DFT results

At the LC-ωPBE-D3(BJ)/SMD//B3LYP-D4 level, the wet-etch step in which H$_{3}$PO$_{4}$ in water breaks the In-As bond of the InAs cluster model InCl$_{2}$(H$_{2}$O)-AsH$_{2}$ (3 additional explicit water molecules, 1 M etchant, pathway in which the metal first binds the incoming group) (remark: this method missed its lab check; includes the metal's uptake of water; the metal may hold too few waters) shows a G$_{rel}$ of the product complex (25 °C, reference: infinitely separated reactants) of -4.7 kJ/mol. According to ωB97M-V/SMD//B3LYP-D4, aqueous-phase Ge–O bond scission in the cluster model Ge(GeH$_{3}$)(OH)$_{2}$–OGeH$_{3}$ of native GeOx, etchant HF (extra explicit waters: 3, etchant: 1 M, mechanism: associative) (remark: this method missed its lab check) has a G$_{rel}$ of the product complex (25 °C, reference: infinitely separated reactants) of 12.5 kJ/mol. At the ωB97M-V/C-PCM//B3LYP-D4 level, the aqueous cleavage of the Si-N bond of SiCl(OH)2-NHSiH3 (a cluster model of nitride with leftover Cl) by two HF (reactants plus 3 explicit H2O, preformed etchant complex conc. 1 M, associative mechanism) (remark: this method missed its lab check) shows a G$_{rel}$ of the product complex (25 °C, reference: infinitely separated reactants) of -75.0 kJ/mol. According to r2SCAN-D4/SMD//B3LYP-D4, B–N bond breaking in the BN model cluster B(NH$_{2}$)$_{2}$–NHB(NH$_{2}$)$_{2}$ by HF$_{2}$⁻ in water (extra explicit waters: 3, etchant: 1 M, mechanism: associative) (remark: this method missed its lab check) has a G$_{rel}$ of the product complex (25 °C, reference: infinitely separated reactants) of -18.3 kJ/mol. According to ωB97M-V/C-PCM//B3LYP-D4, the aqueous cleavage of the Si-O bond of Si(OH)-O at a corner of the cube Si8O12, whose other corners bear H (a cluster model of SiO2) by H3PO4 (extra explicit waters: 3, etchant: 1 M, mechanism: associative) (remark: this method missed its lab check) has a G$_{rel}$ of the product complex (25 °C, reference: infinitely separated reactants) of 22.6 kJ/mol. According to ωB97M-V/SMD//B3LYP-D4, the aqueous cleavage of the Si-Ge bond of Si(OH)2-Ge on an edge of a ten-atom cage cut from silicon and capped with H, as on a (100) face, with Si elsewhere (a cluster model of SiGe) by HF2⁻ (3 further explicit waters, etchant at 1 mol/L, associative path) (remark: this method missed its lab check) has a G$_{rel}$ of the product complex (25 °C, reference: infinitely separated reactants) of -74.0 kJ/mol. According to LC-ωPBE-D3(BJ)/SMD//B3LYP-D4, the hydrolytic splitting of the BF$_{2}$-OSi(OH)$_{3}$ cluster (borosilicate glass model) at its B-O linkage by H$_{3}$O⁺ in acidic aqueous solution (extra explicit waters: 3, etchant: 1 M, mechanism: associative) (remark: this method missed its lab check) has a G$_{rel}$ of the product complex (25 °C, reference: infinitely separated reactants) of 8.1 kJ/mol. According to PBE0-D3(BJ)/SMD//B3LYP-D4, the Si–Si cleavage step in silicon wet etching by aqueous OH⁻ with N(CH$_{3}$)$_{4}$⁺ (cluster model Si(SiH$_{3}$)$_{3}$-SiH$_{3}$) (reactants plus 3 explicit H2O, preformed etchant complex conc. 1 M, associative mechanism) (remark: this method missed its lab check) has a G$_{rel}$ of the product complex (25 °C, reference: infinitely separated reactants) of -31.2 kJ/mol. At the LC-ωPBE-D3(BJ)/SMD//B3LYP-D4 level, the aqueous cleavage of the Si-Si bond of SiF-Si across the dimer of a nine-atom cage cut from Si(100) and capped with H (a cluster model of silicon) by water (extra explicit H2O: 3, medium: pure water, mechanism: associative) (remark: this method missed its lab check) shows a G$_{rel}$ of the product complex (25 °C, reference: infinitely separated reactants) of -70.5 kJ/mol. According to PBE0-D3(BJ)/SMD//B3LYP-D4, aqueous scission of the Si-Si bond in SiHF-Si by water, assisted by H$_{3}$PO$_{4}$, on the edge of a 10-atom silicon cage terminated with H, a cluster model of Si (100) (extra explicit waters: 3, etchant: 1 M, mechanism: associative) (remark: this method missed its lab check) has a G$_{rel}$ of the product complex (25 °C, reference: infinitely separated reactants) of -33.3 kJ/mol. At the PBE0-D3(BJ)/SMD//B3LYP-D4 level, the aqueous cleavage of the Si-Si bond of SiH2(SiH3)-SiH3 (a cluster model of silicon) by OH⁻ (6 further explicit waters, etchant at 1 mol/L, associative path) (remark: this method missed its lab check) shows a G$_{rel}$ of the product complex (25 °C, reference: infinitely separated reactants) of -52.2 kJ/mol. According to r2SCAN-D4/SMD//B3LYP-D4, the oxidative attack of aqueous HO$_{2}$⁻ on the Ge–Si bond of the GeH$_{2}$(SiH$_{3}$)–SiH$_{3}$ cluster model of SiGe (microsolvated by 4 additional H2O, c(etchant) = 1 mol/L, oxidation in multiple steps) (remark: this method missed its lab check) has a G$_{rel}$ of the product complex (25 °C, reference: infinitely separated reactants) of -407.0 kJ/mol. According to ωB97M-V/SMD//B3LYP-D4, the breaking of the Si-N bond by HF$_{2}$⁻(aq) in SiN_x modeled as the cluster SiF$_{3}$-NHSiH$_{3}$ (extra explicit waters: 2, etchant: 1 M, mechanism: associative) (remark: this method missed its lab check) has a G$_{rel}$ of the product complex (25 °C, reference: infinitely separated reactants) of -73.4 kJ/mol. At the r2SCAN-D4/SMD//B3LYP-D4 level, the cleavage of the Ge–O bond by HF in water for the Ge(OH)$_{3}$-OSiH$_{3}$ cluster model of oxidized SiGe (extra explicit waters: 4, etchant: 1 M, mechanism: associative) (remark: this method missed its lab check) shows a G$_{rel}$ of the product complex (25 °C, reference: infinitely separated reactants) of 15.5 kJ/mol. According to ωB97M-V/C-PCM//B3LYP-D4, the aqueous cleavage of the Zr-O bond of Zr(OH)3-OZr(OH)3 (a cluster model of ZrO2) by HF (no further explicit waters, etchant at 1 mol/L, a path on which the metal first binds the new group) (remark: this method missed its lab check; includes the metal's uptake of water; the metal may hold too few waters; forms with a further bridge, which can be much lower, were left out) has a G$_{rel}$ of the product complex (25 °C, reference: infinitely separated reactants) of -5.6 kJ/mol. According to ωB97M-V/SMD//B3LYP-D4, Si-N bond cleavage in Si(OH)3-NHSi(OH)3 (silicon nitride cluster model) by HO2⁻ in water, O-O bond of HO2⁻ retained (3 extra explicit H2O, [etchant] = 1 M, associative pathway) (remark: this method missed its lab check) has a G$_{rel}$ of the product complex (25 °C, reference: infinitely separated reactants) of -43.1 kJ/mol. According to r2SCAN-D4/SMD//B3LYP-D4, the aqueous cleavage of the Si-N bond of SiF3-N(CH3)SiH3 (a cluster model of SiCN) by OH⁻ (3 further explicit waters, etchant at 1 mol/L, associative path) (remark: this method missed its lab check) has a G$_{rel}$ of the product complex (25 °C, reference: infinitely separated reactants) of -98.7 kJ/mol. According to r2SCAN-D4/SMD//B3LYP-D4, the aqueous cleavage of the Si-H bond of SiH2(OH)-H by OH⁻ (3 further explicit waters, etchant at 1 mol/L, associative path) (remark: this method missed its lab check) has a G$_{rel}$ of the product complex (25 °C, reference: infinitely separated reactants) of -96.8 kJ/mol. According to ωB97M-V/SMD//B3LYP-D4, the In(OH)$_{2}$(H$_{2}$O)-PH$_{2}$ + H$_{2}$O$_{2}$ reaction in water (In–P bond oxidation, cluster model of InP) (1 further explicit water, etchant at 1 mol/L, multistep oxidation) (remark: this method missed its lab check; includes the metal's uptake of water; the metal may hold too few waters) has a G$_{rel}$ of the product complex (25 °C, reference: infinitely separated reactants) of -308.2 kJ/mol. According to r2SCAN-D4/SMD//B3LYP-D4, aqueous H$_{2}$O$_{2}$/F⁻ oxidation of the edge Si(OH)$_{2}$-Si bond on an H-terminated Si10 cage representing Si(100) (multi-step oxidation pathway, 3 extra explicit waters, 1 mol L⁻¹ pre-associated etchant) (remark: this method missed its lab check) has a G$_{rel}$ of the product complex (25 °C, reference: infinitely separated reactants) of -506.8 kJ/mol. At the ωB97M-V/C-PCM//B3LYP-D4 level, Sn–O bond cleavage in the Sn(OH)$_{3}$–OIn(OH)$_{2}$(H$_{2}$O) cluster (model of oxides of In, Ga, Zn or Sn such as IGZO or ITO) by aqueous OH⁻ (extra explicit H2O: 3, etchant: 1 mol/L, reaction type: hydrolysis) (remark: this method missed its lab check; includes the metal's uptake of water; the metal may hold too few waters; forms with a further bridge, which can be much lower, were left out) shows a G$_{rel}$ of the product complex (25 °C, reference: infinitely separated reactants) of -120.2 kJ/mol. According to PBE0-D3(BJ)/SMD//B3LYP-D4, aqueous-phase rupture of the Si–O linkage by H$_{3}$PO$_{4}$ in hafnium silicate modeled as the cluster SiF$_{3}$-OHf(OH)$_{3}$ (extra explicit waters: 3, etchant: 1 M, mechanism: associative) (remark: this method missed its lab check; includes the metal's uptake of water; the metal may hold too few waters; forms with a further bridge, which can be much lower, were left out) has a G$_{rel}$ of the product complex (25 °C, reference: infinitely separated reactants) of -21.5 kJ/mol. According to PBE0-D3(BJ)/SMD//B3LYP-D4, the cleavage of the Si-N bond of Si(NH$_{2}$)$_{3}$-N(SiH$_{3}$)$_{2}$, a silicon nitride model cluster, by H₂O with acetic acid assistance in water (extra explicit waters: 3, etchant: 1 M, mechanism: associative) (remark: this method missed its lab check) has a G$_{rel}$ of the product complex (25 °C, reference: infinitely separated reactants) of -83.7 kJ/mol. According to r2SCAN-D4/SMD//B3LYP-D4, aqueous-phase Si–N bond cleavage by H2O in the silicon nitride model cluster Si(NH$_{2}$)$_{2}$(OH)-NHSiH$_{3}$ (cluster-continuum, 1 added explicit waters, pure H2O, addition–elimination via an adduct) (remark: this method missed its lab check) has a G$_{rel}$ of the product complex (25 °C, reference: infinitely separated reactants) of -40.6 kJ/mol.